DFT results

Formula	Space group	Case	Theory	Remark	Enthalpy of formation [eV per atom]	experiment
tetragonal Pb₂BeMgP₄	No. 82	-	HSE06	-	-0.10	-
Nb2Pt2Se3STe4	-	sheet	PBEsol	-	-0.43	-
orthorhombic CdKRbCsF₅	No. 44	-	SOGGA	-	-2.51	-
FePt2Au	R-3m	-	r2SCAN+rVV10	doubtful: it includes the strain energy of another functional's geometry	-0.15	-
trigonal ZnCdMgSe₃	No. 156	-	r2SCAN	-	-1.00	-
trigonal In₃GdYb₂	No. 164	-	r2SCAN	-	-0.64	-
orthorhombic GaAsO₄	No. 20	-	HSE06	-	-1.58	GaAsO4 (P3121): formation enthalpy = -240.6 kcal/mol (298 K)
tetragonal Cs₂N₃Br	No. 127	-	WC	doubtful: it includes the strain energy of another functional's geometry	-0.76	-
cubic PdSbF₆	No. 225	-	PET-MAD-S 1.6 (machine-learned potential)	-	-1.98	-
orthorhombic CdZn₂Li₃Rb₃S₆	No. 22	-	PBEsol+D3	doubtful: it includes the strain energy of another functional's geometry	-1.30	-
tetragonal Al₄NiY₂Si₂	No. 139	-	PBEsol	-	-0.66	-
Ca3Ni2Ga3	C2/m	-	MACE-MPA-0 (machine-learned potential)	-	-0.42	-
rhombohedral NiCu₄ZnSe₈	No. 160	-	TM	doubtful: it includes the strain energy of another functional's geometry	-0.05	-
monoclinic W₄NbS₁₀	No. 8	-	rVV10	-	-0.95	-
orthorhombic PdMgCa	No. 62	-	HSE06	doubtful: it includes the strain energy of another functional's geometry	-0.68	-
trigonal Co₂BaF₆	No. 162	-	HSE06	-	-3.06	-